DFT results

formula, space group, case, functional, result
BaAgNiAl5, Imm2, -, BEEF-vdW, mean density of states in a window of roughly ±0.2 eV centred on EF 0.314 states/eV per atom
MnPt4Fe5, P4/m, -, r2SCAN, mean density of states in a window of roughly ±0.2 eV centred on EF 0.562 states/eV per atom; DOS spin polarization near EF -52.17 %; maximum spin magnetic moment on a single atom 3.824 μB
CoPtPd2Si5, P3m1, -1.5% uniaxial strain along [0001], r2SCAN+SOC, mean density of states in a window of roughly ±0.2 eV centred on EF 0.372 states/eV per atom; strain energy 1.273 meV per atom; σ_uniaxial (tensile > 0) -1.748 GPa
WNb2S6, P-6m2, at 2 GPa, LDA, mean density of states in a window of roughly ±0.2 eV centred on EF 0.573 states/eV per atom
Nb5Se4, I4/m, "+3% biaxial strain in the (110) plane, other dimensions held", HSE06, mean density of states in a window of roughly ±0.2 eV centred on EF 0.414 states/eV per atom
Ti2Sn, P6_3/mmc, +1.2% biaxial strain in the (10-10) plane, PBEsol, "mean density of states in a window of roughly ±0.2 eV centred on EF 0.640 states/eV per atom; strain energy 3.649 meV per atom; average in-plane normal stress (+ tensile, − compressive) 2.686 GPa"
Ta5Nb4, I4/mmm, -, WC, mean density of states in a window of roughly ±0.2 eV centred on EF 1.390 states/eV per atom
Y3CoAl3Si2, P-62m, +4.5% shear strain between [0001] and [1-100], HSE06, mean density of states in a window of roughly ±0.2 eV centred on EF 0.190 states/eV per atom; strain energy 12.85 meV per atom; shearing stress (τ) 4.899 GPa
HfNiC2, P4/nmm, -, r2SCAN, mean density of states in a window of roughly ±0.2 eV centred on EF 0.267 states/eV per atom; G_Hill 119.3 GPa; Young's modulus (Voigt–Reuss–Hill average) 308.5 GPa; elastic stiffness constant C11 396.5 GPa; elastic stiffness constant C12 188.3 GPa; elastic stiffness constant C13 132.1 GPa
CaCuTe2, P4/mmm, -, TPSS, mean density of states in a window of roughly ±0.2 eV centred on EF 0.587 states/eV per atom; average band velocity magnitude at EF 4.453 10⁵ m/s
CsTmO2, R-3m, -, OFR2, mean density of states in a window of roughly ±0.2 eV centred on EF 1.349 states/eV per atom; average band velocity magnitude at EF 0.210 10⁵ m/s; DOS spin polarization near EF -100 %; maximum spin magnetic moment on a single atom 1.816 μB
Mg4Ni3In, P4/mmm, on the lattice of Mg4Pd3In, r2SCAN, mean density of states in a window of roughly ±0.2 eV centred on EF 0.534 states/eV per atom
La2Ni3MnSi4, P-4m2, -, AM05, mean density of states in a window of roughly ±0.2 eV centred on EF 0.569 states/eV per atom; DOS spin polarization near EF 23.28 %; maximum spin magnetic moment on a single atom 2.581 μB
Ca2Ag2PbSn3, Cm, at 0.5 GPa, r2SCAN+SOC, mean density of states in a window of roughly ±0.2 eV centred on EF 0.301 states/eV per atom
LaPd2SbAs, P4/nmm, -, r2SCAN, mean density of states in a window of roughly ±0.2 eV centred on EF 0.319 states/eV per atom
Ni2PdSn2, P3m1, -, SCAN, mean density of states in a window of roughly ±0.2 eV centred on EF 0.430 states/eV per atom